DFT results

crystal & space group & case & method & remark & result & lab value \\
\hline
Mg$_{2}$Zn$_{5}$Te$_{7}$ & Imm2 & neutral magnesium-on-tellurium antisite defect (site 4 of 4), 28-atom supercell & r2SCAN+rVV10 & - & calculated maximum gap around the Fermi energy 1.015 eV; calculated energy gap between occupied and unoccupied states 1.015 eV & - \\
Sc$_{3}$As$_{2}$S & C2/m & - & HSE & - & calculated electronic band gap 0.00 eV & - \\
CoSn4 & Ccce & (010) surface, 23.0 Å film & vdW-DF3-opt1 & doubtful & density of states N(E) averaged over approximately E$_{F}$ ± 0.2 eV 0.389 states/eV per atom & - \\
(100)-oriented PtPdZn$_{4}$ surface & C2/m & 8.1 Å thin film & r²SCAN & - & density of states N(E) averaged over approximately E$_{F}$ ± 0.2 eV 0.302 states/eV per atom & - \\
Y$_{7}$Pd$_{2}$S$_{2}$ & - & (010)-oriented slab, film thickness ~15 Å, plane indexed on the ordered lattice, Bi replacing the outermost Y atoms & HSE & - & work function φ 4.46 eV & - \\
Ca$_{2}$AuO$_{2}$Br & R$\bar{3}$m & - & GGA-PBEsol & - & CBM effective mass 0.52 m₀ & - \\
(001)-oriented CdSe surface & P4$_{2}$/mnm & 8.6 Å thin film & r²SCAN & - & ionization potential 6.05 eV & CdSe (P63mc): ionisation energy = 6.65 eV \\
VS2N3Br2 & P-1 & neutral Br vacancy (1-fold site), 32-atom cell & PBEsol+DMFT & - & largest lasting magnetic moment of any d shell in the paramagnetic regime 1.071 μ_B; largest instantaneous d-shell magnetic moment 1.847 μ_B & - \\
BeZn$_{3}$O$_{4}$ & Pmn2$_{1}$ & gallium dopant on a zinc site (site 2 of 2), 1 in every 12 substituted & HSE & doubtful: it includes the strain energy of another functional's geometry & energy of substitution 0.74 eV & - \\
Zr8Au & I4/mmm & (001) surface, 6.3 Å film & HSEsol & doubtful & density of states N(E) averaged over approximately E$_{F}$ ± 0.2 eV 0.976 states/eV per atom & - \\
ScZnIn$_{2}$ & P4/mmm & neutral vacant indium site, 32 atoms per supercell, pure elements as reference & r²SCAN & doubtful & defect formation energy 1.45 eV & - \\
Na$_{5}$NpO$_{6}$ & C2/m & fluorine dopant on an oxygen site (site 1 of 2), 1 in every 18 substituted & HSE & - & calculated energy gap between occupied and unoccupied states 2.878 eV; total magnetic moment per cell 1 μ_B; largest on-site spin moment 1.238 μ_B & - \\
(11$\bar{2}$0)-oriented ordered In$_{0.2}$Al$_{0.8}$P$_{0.8}$As$_{0.2}$ surface & R3m & 7.9 Å thin film & HSE & - & ionization potential 6.06 eV & - \\
TiTaNb2N4 & P4mm & neutral Ti vacancy, 32-atom cell, from the pure elements & r²SCAN & - & defect formation energy 2.10 eV & - \\
TiV2Mo & F-43m & (110) surface, 6.5 Å film & HSE & - & work function φ 4.80 eV & - \\
SrPd$_{4}$Si & Pmma & neutral vacant palladium site (site 1 of 3), 24 atoms per supercell, pure elements as reference & r²SCAN & - & defect formation energy 1.55 eV & - \\